Calculated properties

hydroxylated (101) face of α-cristobalite SiO₂ with 4.9 OH nm⁻² present as single silanols, band of the O-H stretch of hydrogen-bonded OH bonded to Si (the highest in wavenumber of 3 such; one mode per cell) at the reacting site after the step O-H* + Si(nPr)(OMe)3 → O-Si(OMe)3* + C3H8, lateral cell size 1.6 nm² by rev-vdW-DF2 (remark: such values missed their lab check in r2SCAN+rVV10; the product may have lower forms) → harmonic normal-mode frequency 3455 cm⁻¹
diamond-cubic Ge [Fd-3m], Sb on Ge's site next to Si on Ge's site, at the measured lattice, charge +1, C3v symmetry, local vibrational mode: the 2nd highest of 2, mainly a stretch of Sb-Si by r²SCAN → mode frequency (harmonic) 356 cm⁻¹, harmonic frequency calculated in the 64-atom host supercell with one k-point 358 cm⁻¹, ω_harm (defect ²⁸Si → ³⁰Si) 346 cm⁻¹
hydroxylated monoclinic HfO₂(001) slab carrying 7.6 bridging OH groups per square nanometer, band of the Mo-O stretch of O bonded to Mo (one mode per cell) at the reacting site before the step O-H* + O-MoO2Cl* → (O)2MoO2* + HCl (earlier: MoO2Cl2 binds at O-H and loses Cl as HCl), lateral cell size 1.1 nm² by r2SCAN+rVV10 (remark: such values missed their lab check in r2SCAN+rVV10) → harmonic normal-mode frequency 993 cm⁻¹, harmonic vibrational frequency upon H-to-D isotopic substitution 993 cm⁻¹
rhombohedral LAO, substitutional N on the O site paired with substitutional Si on the Al site, charge +4, C1 symmetry, local vibrational mode: the 4th highest of 5 found about its light atoms by r²SCAN (remark: its lab check passed, but had no case like this) → mode frequency (harmonic) 934 cm⁻¹, harmonic frequency ω with nitrogen-15 substituted for the defect's nitrogen-14 atom 924 cm⁻¹
bare Mo(110) surface, band of the bend of CH bonded to two C and two Mo (mixed with the C-C stretch of CH bonded to two C and Mo; skeletal bend at CH bonded to two C and two Mo; the 2nd highest in wavenumber of 3 such; one mode per cell) at the reacting site after the step aniline → NHPh* + H* (aniline dissociates at a bond to H), lateral cell size 1.1 nm² by rev-vdW-DF2 (remark: such values missed their lab check in r2SCAN+rVV10; the product may have lower forms) → harmonic normal-mode frequency 861 cm⁻¹
bare Al(111) surface, band of the bend of CH bonded to two C (mixed with the C-C stretch of CH bonded to two C; the 4th highest in wavenumber of 6 such; one mode per cell) at the reacting site after the step RuCp2 → Ru(C5H5)* + C5H5*, lateral cell size 1.1 nm² by rev-vdW-DF2 (remark: such values missed their lab check in r2SCAN+rVV10; the product may have lower forms) → harmonic normal-mode frequency 978 cm⁻¹
bare Rh(111) surface, band of the Rh-O stretch of O bonded to Mo and Rh (one mode per cell) at the reacting site after the step MoO2Cl* → MoO2* + Cl* (earlier: MoO2Cl2 dissociates at its bond to Cl), lateral cell size 1.0 nm² by rev-vdW-DF2 (remark: such values missed their lab check in r2SCAN+rVV10; the product may have lower forms) → harmonic normal-mode frequency 337 cm⁻¹
amorphous InGaZnO₄ surface with 6.9 OH groups per nm², band of the O-H stretch of hydrogen-bonded OH bonded to Al and In (one mode per cell) at the reacting site before the step O-H* + O-AlCl2* → (O)2AlCl* + HCl (earlier: AlCl3 monomer binds at O-H and loses Cl as HCl), lateral cell size 1.2 nm² by PBEsol (remark: such values missed their lab check in r2SCAN+rVV10; one small patch, and a learned potential made the glass; other bonds also changed, which the equation doesn't show) → harmonic normal-mode frequency 2655 cm⁻¹
zinc-blende SiGe, interstitial F paired with interstitial O, an ordered alloy, charge +1, Cs symmetry, local vibrational mode: the 5th highest of 5, in a phonon gap by r²SCAN (remark: its lab check passed, but had no case like this) → mode frequency (harmonic) 271 cm⁻¹, harmonic wavenumber after ¹⁶O → ¹⁸O isotopic substitution of the defect's oxygen 267 cm⁻¹, harmonic LVM frequency ω with one ³⁰Si instead of ²⁸Si at a distance of 1.61 Å from the defect O atom 269 cm⁻¹
bare Ru(0001) surface, band of the skeletal bend at N bonded to two C and two Ru (mixed with the rock of CH3 bonded to N; the higher in wavenumber of 2 such; one mode per cell) at the reacting site after the step Ta(NMe2)5 → Ta(NMe2)4* + NMe2*, lateral cell size 1.0 nm² by rev-vdW-DF2 (remark: such values missed their lab check in r2SCAN+rVV10; the product may have lower forms) → harmonic normal-mode frequency 538 cm⁻¹
α-Al2O3 [R-3c], N on O's site next to a vacancy of O, charge +3, C2 symmetry, local vibrational mode: the only one by RPBE at r2SCAN's lattice (remark: its lab check passed, but had no case like this) → mode frequency (harmonic) 1015 cm⁻¹
TiN(111), with a full layer of NH in the places of the next N, loss peak (mostly the N-H stretch of NH bonded to three Ti) in the infrared difference spectrum (after less before, reacting groups only, field normal to the surface, 20 cm-1 line width) of the step N-H* + MoO2Cl2 → N-MoO2Cl* + HCl, 0.9 nm² cell by r2SCAN+rVV10 (remark: such values missed their lab check in r2SCAN+rVV10; an idealized termination; the product may have lower forms) → harmonic normal-mode frequency 3495 cm⁻¹